Calculated properties

formula; space group; case; method; DOS near EF (about ±0.4 eV) [states/eV per atom]
Ag₅Al₆; C2/m; Cd incorporated on the Al sublattice (Cd_Al) (next to 2 Ag and 10 Al), 1 of 18 replaced; DFT (PBEsol); 0.305